ScInTe₂ (R3m, rhombohedral) was studied in r²SCAN (remark: doubtful: the average over energy may be far from the value at the Fermi level itself, and can even change the other way), where its density of states N(E) averaged over approximately EF ± 0.4 eV equals 0.219 states/eV per atom.
Within HSEsol, Y2Ir3PtSi4 (P-4m2) is found to have a density of states N(E) averaged over approximately EF ± 0.4 eV of 0.329 states/eV per atom.
Within r²SCAN, substitutional carbon on the nitrogen site in Np₂NSb (R3̄m, rhombohedral) (doped with 14.3% carbon) is found to have a density of states N(E) averaged over approximately EF ± 0.4 eV of 1.152 states/eV per atom, a spin polarisation in the vicinity of the Fermi level of 53.15 %, a total magnetization of the cell of 51.45 μ_B and a max. atomic spin moment ms of 3.583 μ_B.
SrGaSi (I4₁md, tetragonal) was studied in vdW-DF2, where its density of states N(E) averaged over approximately EF ± 0.4 eV equals 0.444 states/eV per atom.
Within MS-B86bl, substitutional cadmium on the magnesium site (14-fold site) in Mg₄Sc₅Al (P4/mmm, tetragonal) (1 out of 16) is found to have a density of states N(E) averaged over approximately EF ± 0.4 eV of 0.862 states/eV per atom.
Se substituting for S (site 2 of 3) in Sc5GeS5 (C2/m) (1 in 20) was studied in HSE12s, where its density of states N(E) averaged over approximately EF ± 0.4 eV equals 0.186 states/eV per atom.
Within r²SCAN+D3(BJ), P substituting for Se (site 3 of 3) in WSe6ICl6 (P-1) (1 in 12) is found to have a density of states N(E) averaged over approximately EF ± 0.4 eV of 0.532 states/eV per atom.
Within HSE, substitutional zirconium on the tantalum site (site 1 of 4) in Ta₅Mo₃ (I4mm, tetragonal) (1 out of 20) is found to have a density of states N(E) averaged over approximately EF ± 0.4 eV of 0.765 states/eV per atom.
Within GGA-PBEsol, a neutral Ir-on-Zr antisite (15-fold site) in Zr10IrSb5 (C2) (32-atom cell) is found to have a density of states N(E) averaged over approximately EF ± 0.4 eV of 0.789 states/eV per atom.
Within optB86b-vdW, substitutional hafnium on the zirconium site (site 5 of 7) in Zr₇TaC₄N₄ (Pm, monoclinic) (doped with 7.14% hafnium) is found to have a density of states N(E) averaged over approximately EF ± 0.4 eV of 0.317 states/eV per atom.
Substitutional titanium on the lanthanum site in La₂FeZnO₆ (R3̄, rhombohedral) (1 out of 8) was studied in HSE (remark: doubtful: the cells may differ in a second way, such as a distortion that only some of them made, so their differences needn't come from the stated change), where its density of states N(E) averaged over approximately EF ± 0.4 eV equals 0.006 states/eV per atom.
Sr₂CaAl₉ (R3̄m, rhombohedral) was studied in HISS, where its density of states N(E) averaged over approximately EF ± 0.4 eV equals 0.324 states/eV per atom.
Within LDA, MgZnCd₂O₄ (Pmmm, orthorhombic) is found to have a density of states N(E) averaged over approximately EF ± 0.4 eV of 0.114 states/eV per atom.
Within HSE, ScFe₄As₂ (P4₂/mnm, tetragonal) is found to have a density of states N(E) averaged over approximately EF ± 0.4 eV of 0.293 states/eV per atom, a spin polarisation in the vicinity of the Fermi level of -55.37 % and a max. atomic spin moment ms of 2.824 μ_B.
Substitutional aluminum on the silicon site (site 4 of 4) in Sn₃Si₄Ge₇ (Imm2, orthorhombic) (1 out of 8) was studied in GGA-PBEsol, where its density of states N(E) averaged over approximately EF ± 0.4 eV equals 0.152 states/eV per atom.
Sc3CoAl3Sn2 (P31m) was studied in HISS, where its density of states N(E) averaged over approximately EF ± 0.4 eV equals 0.281 states/eV per atom.
Sb4CuNiC2S4 (Cm) was studied in GGA-PBEsol, where its density of states N(E) averaged over approximately EF ± 0.4 eV equals 0.446 states/eV per atom and its formation energy referenced to the P3m1 phases of Sb₂CuCS₂ and Sb₂NiCS₂ equals 1.358 meV/atom.
A neutral nitrogen interstitial in LaAl₂Si₂ (P3̄m1, trigonal) (45 atoms/cell) was studied in GGA-PBEsol, where its density of states N(E) averaged over approximately EF ± 0.4 eV equals 0.330 states/eV per atom.
Within r²SCAN, Ti substituting for Zr in Hf2ZrFe9 (R-3m) (1 in 4) (remark: doubtful) is found to have a density of states N(E) averaged over approximately EF ± 0.4 eV of 0.508 states/eV per atom, a spin polarisation in the vicinity of the Fermi level of -20.09 %, a total magnetization of the cell of 72.24 μ_B and a max. atomic spin moment ms of 2.655 μ_B.
Zr₄Ti₄CuAg₃ (I4mm, tetragonal) was studied in GGA-PBEsol, where its density of states N(E) averaged over approximately EF ± 0.4 eV equals 0.916 states/eV per atom, its VRH shear modulus G equals 42.72 GPa, its E_Hill equals 114.5 GPa, its highest zone-center phonon frequency of the computed cell equals 277.0 1/cm, its formation energy referenced to the P4/nmm phases of ZrTiAg and ZrTiCu equals 9.810 meV/atom and its Hill-averaged Poisson ratio equals 0.340.
Within LDA, Bi substituting for Te in NbMoSe2Te2 (P-6m2) (1 in 8) (remark: doubtful: the cells may differ in a second way, such as a distortion that only some of them made, so their differences needn't come from the stated change) is found to have a density of states N(E) averaged over approximately EF ± 0.4 eV of 0.606 states/eV per atom.
Within HSE, substitutional antimony on the arsenic site (4-fold site) in Ca₂TiRh₄As₃ (P4̄m2, tetragonal) (1 out of 9) is found to have a density of states N(E) averaged over approximately EF ± 0.4 eV of 0.428 states/eV per atom.
Within OFR2, Hf₃ZrTiN₅ (R3m, rhombohedral) is found to have a density of states N(E) averaged over approximately EF ± 0.4 eV of 0.331 states/eV per atom.
Within LDA, a neutral silicon-on-niobium antisite (site 1 of 3) in Nb₁₀Si₆C (P3̄1m, trigonal) (34 atoms/cell) is found to have a density of states N(E) averaged over approximately EF ± 0.4 eV of 0.472 states/eV per atom.
MnFe₄Ni₁₅ (P4/mmm, tetragonal) was studied in r²SCAN+rVV10, where its density of states N(E) averaged over approximately EF ± 0.4 eV equals 0.566 states/eV per atom, its spin polarisation in the vicinity of the Fermi level equals -47.66 % and its max. atomic spin moment ms equals 3.624 μ_B.
Substitutional zirconium on the molybdenum site in MoAl₅ (P6₃22, hexagonal) (1 out of 8) was studied in HSE, where its density of states N(E) averaged over approximately EF ± 0.4 eV equals 0.159 states/eV per atom.
Within r²SCAN+rVV10, a neutral Ta-on-Nb antisite in TaNbSi3C5 (P3m1) (40-atom cell) is found to have a density of states N(E) averaged over approximately EF ± 0.4 eV of 0.299 states/eV per atom.
Within r²SCAN, a neutral lead vacancy in Y₅NiPb₃ (P6₃/mcm, hexagonal) (36 atoms/cell) is found to have a density of states N(E) averaged over approximately EF ± 0.4 eV of 0.711 states/eV per atom.
Within HSE, NbIrCo₄ (F4̄3m, cubic) (remark: doubtful: the run may have ended in a false, metastable or unconverged electronic or spin state) is found to have a density of states N(E) averaged over approximately EF ± 0.4 eV of 0.452 states/eV per atom, a spin polarisation in the vicinity of the Fermi level of -74.52 % and a max. atomic spin moment ms of 2.204 μ_B.
Zr4NS (I41md) was studied in r²SCAN, where its density of states N(E) averaged over approximately EF ± 0.4 eV equals 0.491 states/eV per atom.
Substitutional bismuth on the iridium site (site 1 of 2) in Ir₂Si (Pnma, orthorhombic) (1 out of 16) was studied in HSE, where its density of states N(E) averaged over approximately EF ± 0.4 eV equals 0.378 states/eV per atom.
Within GGA-PBEsol, a neutral copper vacancy in Ag₄CuIn₃ (P3m1, trigonal) (32 atoms/cell) (remark: doubtful) is found to have a density of states N(E) averaged over approximately EF ± 0.4 eV of 0.292 states/eV per atom.